Simulation summary

1. amorphous indium tin zinc oxide (In:Sn:Zn = 1:1:1 in atomic ratio) with interstitial hydrogen, 150-atom sample no. 2: HISS (remark: a learned potential made the glass; not checked against measurements) level depth EC − ε(+1/-1) with each charge at its own most stable site (charge -1 limited to the hydride form) -0.98 eV, EC − ε(+1/-1) with each charge state at its lowest-energy site -0.56 eV
2. adjacent in-plane (C_Se)2 pair in free-standing monolayer 2H-WSe₂: rev-vdW-DF2 (remark: a lower bound, as the guest's own compounds aren't counted; not checked against measurements) E_form (neutral), W-rich, C from graphite 4.30 eV, E_form (neutral), Se-rich, C from graphite 5.78 eV
3. OH-terminated α-cristobalite SiO₂(101), 4.9 single SiOH/nm², reaction O-Co(iPr-amd)* + H2O + H2O → O-Co(OH)* + HiPr-amd + H2O (co-reactant's ligand exchange; following O-H* + Co(iPr-amd)2 → O-Co(iPr-amd)* + HiPr-amd; the grafted Co is bonded to one O and one OH of the surface; iPr-amd = N,N'-diisopropylacetamidinato), 1.63 nm² cell: r2SCAN+rVV10 (remark: the reference surface isn't in its lowest form; the reference surface relaxed to a lower form) product-state bond length of the newly formed Co–O bond 1.76 Å
4. nickel (space group Fm3̄m, no. 225), substitutional germanium complexed with a vacancy, in the lowest form on its migration path: PBEsol (remark: the same calculation in RPBE missed its lab check) lowest principal value of the force dipole tensor (positive when it dilates the crystal) -2.9 eV, intermediate eigenvalue of the elastic dipole tensor (positive for lattice expansion) -2.2 eV, maximum eigenvalue of the elastic dipole tensor Pij (positive = expansive) -2.1 eV
5. otherwise bare GaN (101̄0) face strained −1.5% parallel to the surface, reaction NH3(g) + CH3* → NH2* + CH4(g) (exchange with a surface group; the molecule's H atom bonds to the surface group's C atom, and the rest of the molecule stays on the surface) at a surface Ga atom, a neighbouring N bears H, 1.28 nm² cell: RPBE//r2SCAN+rVV10 (remark: not checked against measurements) adsorption energy of the reactant before it reacts (negative values mean binding) -1.02 eV, overall reaction energy, from separated reactants to separated products -0.41 eV, reaction energy from separated reactants to adsorbed products, before desorption -0.26 eV, desorption energy of the gaseous product -0.15 eV
6. first transition state in the aqueous cleavage of the In-O bond of In(OH)2(H2O)-OSn(OH)3 (a cluster model of an oxide of In, Ga, Zn or Sn, such as IGZO or ITO) by HF with H3O⁺, 3 further explicit waters, etchant at 1 mol/L, its parts already together, a path on which the metal first binds the new group; at this point: In-F forms: B3LYP-D4/C-PCM In···F distance for the bond being formed 2.488 Å
7. hydroxylated (001) face of monoclinic-phase HfO₂ with bridge-bonded OH at an areal density of 7.6 nm⁻², band of the antisymmetric Hf-O stretch of O bonded to three Hf (the 2nd highest in wavenumber of 3 such; one mode per cell) at the reacting site after the step O-H* + O-HfCl3* → (O)2HfCl2* + HCl (earlier: HfCl4 binds at O-H and loses Cl as HCl; one surface proton had also moved), 1.1 nm² cell: PBEsol (remark: the product may have lower forms) mean bond length ⟨r⟩ of the stretching bonds 2.043 Å
8. bare β-Mo2N(001), ordered monolayer of the carboxylic acid C7H6O2 (R-COOH → RCOO* + ½ H2, R = phenyl), 3.69 molecules per nm², 2 per cell: BEEF-vdW on rev-vdW-DF2 geometries (remark: not checked against measurements; r2SCAN+rVV10's magnetism here may be an artefact; the uncoated surface has a lower, rebuilt form) energy of reaction per attached molecule starting from the unfunctionalised substrate and the gas (negative if downhill) -2.40 eV
9. NbN (space group P-6m2), Re on Nb's site, rich limits set by the pure elements or spontaneous vacancies, ignoring other compounds: optB86b-vdW on r2SCAN geometries (remark: not checked against measurements) dissolution energy of Re from bulk Re (Nb-rich) 2.74 eV, dissolution energy of Re from bulk Re (N-rich) 0.07 eV
10. CO₂ on the Si-terminated (112) surface of tetragonal WSi₂ bearing 9.6 CO species per nm², 1.24 nm² cell: r2SCAN+rVV10//rev-vdW-DF2 (remark: the same calculation in rev-vdW-DF2 missed its lab check on clean surfaces; the surface itself rearranges; the layer rearranges into a lower form than its reference; an adsorbed state may be short-lived; the layer has a lower arrangement that the search missed; the search may have missed a lower arrangement of the layer; may include a further rebuilding of the surface; the layer is metastable; it binds differently on the clean surface) change in adsorption energy relative to the clean surface (positive = weaker binding) 1.75 eV
11. Ho-substituted m-phase Hf₀.₅Zr₀.₅O₂ (P21/c) with a Ho cation fraction of 12.5% and a compensating O-vacancy fraction of 3.12%, stress-free, one quasi-random Hf14Zr14Ho4O62 cell: HSE06 on r2SCAN+rVV10 geometries (remark: not checked against measurements; 4f levels left out) calculated bandgap (counting any defect levels) 5.2 eV
12. P on Si's site with added H near the interface of pseudomorphic Si0.5Ge0.5 on Si(001), 3.4 Å into the Si from interface 1: HSE06 (remark: one site in one model) net spin moment of the cell at charge +1 1 Bohr magnetons, largest atomic Hirshfeld spin population, on P, charge state +1 0.30 Bohr magnetons
13. aqueous cleavage of the Si-Si bond of Si(OH)-Si at a corner of a ten-atom silicon cage capped with H, as on a (111) face (a cluster model of silicon), by HF₂⁻ with NH₄⁺, 3 further explicit waters, etchant at 1 mol/L, its parts already together, associative path: ωB97M-V/SMD//B3LYP-D4 (remark: this method missed its lab check) electronic energy of the reactant complex relative to the isolated reactants -39.5 kJ mol⁻¹, electronic energy of TS1 (Si–F bond formation) relative to the isolated reactants -8.9 kJ mol⁻¹, Eel(INT1, adduct) − Eel(separated reactants) -19.7 kJ mol⁻¹, INT2 electronic energy relative to infinitely separated reactants (bond broken, new substituent on the central atom) -1.9 kJ mol⁻¹, E_rel of TS3 (2 H transfers, electronic energy, zero at isolated reactants) 27.4 kJ mol⁻¹, electronic energy change from the isolated reactants to the product complex -114.0 kJ mol⁻¹
14. SiF₄ on clean Cu(100), coverage 0.99 per nm², intact: vdW-DF2 (remark: the same calculation in r2SCAN+rVV10 missed its lab check) E_slab+ads − E_slab − E_ads,free -0.21 eV
15. a P vacancy with added H near the interface of pseudomorphic In0.5Ga0.5As on InP(001), 2.3 Å into the InP from interface 1: HSE06 (remark: one site in one model) net spin moment of the cell at charge -1 1 Bohr magnetons, nearest-neighbour distance of the H atom (H–In), q = -1 1.831 Å, intrinsic atomic orbital (IAO) partial charge of H in charge state -1 -0.15 e, largest atomic Hirshfeld spin population, on In, charge state -1 0.28 Bohr magnetons
16. Fe on In's site near the interface of amorphous HfO2 on amorphous In2O3, 3.0 Å into the amorphous In2O3 from interface 1: HISS (remark: one site in one model; shallow levels aren't counted; includes a wider rearrangement of the stack) stable charge state at the VBM of amorphous In₂O₃ 3 e, equilibrium charge state at EF = EC in a-In₂O₃ 0.00 e
17. the reaction NiCp2* → Ni(Cp)* + (Cp)* on Ni/Si-terminated NiSi(111) precovered with 2.6 H per nm², 1.54 nm² cell: rev-vdW-DF2 (remark: this method missed its lab check on clean surfaces' barriers; DFT didn't follow the whole path; the clean surface's value is doubtful) TS energy shift, covered minus clean surface, gas-referenced 0.56 eV
18. reaction Al(Me-amd)I* → Al(Me-amd)* + I* on Al/Cu-terminated θ-CuAl2(101), Me-amd: N,N'-dimethylacetamidinate: r2SCAN+rVV10//rev-vdW-DF2 (remark: the same calculation in rev-vdW-DF2 missed its lab check) activation energy from the adsorbed reactant 0.21 eV
19. bare (110) face of GaAs, surface Ga atom (bonded to 2 As, and to O of the adsorbate; 0.6 Å below the adsorbate-free surface's top heavy atom) beside adsorbed atomic O, coverage 0.74 per nm²: HSE06 ΔSCF on r2SCAN+rVV10 geometries (remark: its lab check passed, but had no case like this; a bond of the surface opens) binding energy offset of the gallium 2p3/2 photoemission peak from the substrate's own peak 0.33 eV
20. PbF₂ bulk (space group Fm-3m), etch reaction PbF2(s) + H2(g) → PbHF(g) + HF(g): rev-vdW-DF2//r2SCAN+rVV10 (remark: only r2SCAN+rVV10 has a lab check's verdict) ΔE_overall per atom removed 3.54 eV
21. ruthenium dioxide (space group P4₂/mnm, no. 136), Fᵢ migration, in the fastest direction, along [001], under 1 bar of F2, as if the solution stayed dilute and no compound formed: RPBE + harmonic transition-state theory on rescaled r2SCAN geometries and vibrations (remark: not checked against measurements; run without spin, though r2SCAN would give the crystal moments; one saddle of the network is mostly a move of host atoms, with an assumed prefactor; an unconverged hop may be higher; a lower path may have been missed) base-10 logarithm of the permeability in atoms per meter per second at 100 °C -14.9, base-10 logarithm of the permeability in atoms per meter per second at 400 °C -0.3, base-10 logarithm of the permeability in atoms per meter per second at 800 °C 6.5
22. non-crystalline In–Ga–Zn oxide with [In]:[Ga]:[Zn] = 1:1:4, O atom (bonded to 4 Zn; 3.43 Å from the defect) at an O vacancy (charge +2; the missing O was bonded to 4 Zn; nearest metals Zn at 1.9 Å, Zn at 2.0 Å, Zn at 2.2 Å, Zn at 2.5 Å and Zn at 3.4 Å): LAK on r2SCAN geometries (remark: such values missed their lab check; a learned potential made the glass; includes a lasting rearrangement of the glass; the sign means little, as η is near 1) ¹⁷O C_Q -2.11 MHz
23. Mo (space group Im-3m), Cu-B pair (Cu on Mo's site and interstitial B), 108-site supercell, 3.51 Å apart, sharing 2 host neighbours, B beside 6 Mo: PBEsol on rescaled r2SCAN geometries (remark: not checked against measurements; the interaction reaches far, so further shells and periodic images may matter) pair binding energy (positive when binding is favorable) 0.119 eV
24. non-crystalline In–Ga–Zn oxide with [In]:[Ga]:[Zn] = 3:1:2, O atom (bonded to 1 In, 1 Ga and 1 Zn; to 2 In, 1 Ga and 1 Zn without the defect; 3.42 Å from the defect) at interstitial H (charge -1; as H on metal; nearest metals Zn at 1.6 Å, Zn at 1.8 Å, Zn at 3.0 Å, Zn at 3.6 Å and Ga at 3.7 Å): r²SCAN (remark: not checked against measurements; a learned potential made the glass; usually not the lowest form at this charge; includes a lasting rearrangement of the glass; without the cell's charged background, about 0.2 eV higher per unit of positive charge; with the core hole its sign may differ) initial-state contribution to the O 1s binding energy shift from the average over O atoms in the defect-free film -0.25 eV, ΔEB(O 1s, initial state) with respect to the same site in the defect-free cell -0.35 eV
25. zinc-blende GaSb (space group F-43m), B on Ga's site, neutral: PBEsol (partly with r2SCAN force constants) + T-matrix (remark: not checked against measurements; the host's gap nearly or wholly closes in this functional) ν_res, lowest resonant scattering frequency of phonons, sharp or broad, from phase shifts 2.6 THz
26. one H atom on free-standing graphene with an O-substituted divacancy (4 rim atoms replaced): r2SCAN+rVV10 (remark: not checked against measurements; roughly relaxed, and needn't be a minimum or a saddle) energy of the atom held in the neck of the largest channel, relative to the free atom 0.93 eV
27. the aqueous equilibrium [MoO(OH)3(H2O)] + C2H2O4 ⇌ [MoO(C2O4)(OH)(H2O)2] + H2O, ligand, in any protonation state: oxalate: ωB97M-V/SMD//B3LYP-D4 with no outer waters (remark: not checked against measurements, and ωB97M-V/SMD's mean absolute error on binding constants is 9.3 log units) log K at 25 °C 8.4, standard reaction free energy ΔG° at 25 °C -47.9 kJ mol⁻¹
28. platinum (space group Fm3̄m, no. 225), phosphorus at an interstitial site, under 1 bar each of PH3 and H2, if no compound forms: r²SCAN (remark: not checked against measurements; run without spin, though r2SCAN would give the crystal moments; beyond the dilute limit, so only a formal value) common logarithm of the equilibrium P-to-host atom ratio in solid solution at 800 °C -1.6
29. N₂H₄/Rh(211) precovered with hfac at a density of 1.7 nm⁻², 1.78 nm² cell, hfac: hexafluoroacetylacetonate: rev-vdW-DF2 (remark: this method missed its lab check on clean surfaces; the layer rearranges into a higher form than its reference, and a lower one may exist; the layer has a lower arrangement that the search missed; the search may have missed a lower arrangement of the layer) chemisorption or physisorption energy (negative if bound) -2.39 eV
30. O interstitial near the amorphous HfO₂/amorphous InGaZn₄O₇ interface, 0.5 Å into the amorphous InGaZn4O7 from interface 1, bonded to 2 O at charge +2, bonded to 2 Hf + 1 Zn at charge -2: HSE06 (remark: one site in one model; includes a wider rearrangement of the stack; the defect moves or rebonds away from this site; this method missed its lab check) E(0/-2) − EV, with EV of amorphous InGaZn₄O₇ 1.95 eV, (0/-2) charge transition level below the CBM of amorphous InGaZn₄O₇ 0.52 eV, E(0/-2) − EV, with EV of amorphous HfO₂ 1.69 eV, (0/-2) charge transition level below the CBM of amorphous HfO₂ 3.87 eV
31. 3C-SiC (space group F-43m), P on Si's site next to a vacancy of C, 3C polytype, charge 0, spin 1/2, about Cs symmetry, nucleus: Si with 3 C at 1.87 to 1.89 Å, with the most spin: PBEsol on HSE06 geometries (remark: another electronic state than HSE06's) site spin magnetisation (Voronoi-cell integration) 0.086 electrons
32. Ge dangling bond with two Ge and one O back bonds near the Ge(001)/Al₂O₃ interface, 0.9 Å into the Ge from interface 1, the upper (001) face of Ge against Al2O3, total charge 0, reaction: Ge• + HCl → Ge-Cl + H: r2SCAN+rVV10 + transition-state theory with a kT/h prefactor (remark: one path at one site in one model; the released atom ends up bonded, not free; not checked against measurements) log₁₀ of the forward reaction rate (s⁻¹) including zero-point energy at 125 °C 10.7, log₁₀ of the forward reaction rate (s⁻¹) including zero-point energy at 400 °C 11.8